First-principles data

* CH3C(C)CH adsorbed on Al-terminated γ-TiAl(110): RPBE//rev-vdW-DF2 (remark: the same calculation in rev-vdW-DF2 missed its lab check) formation energy (against CH4(g) and H2(g)) 4.93 eV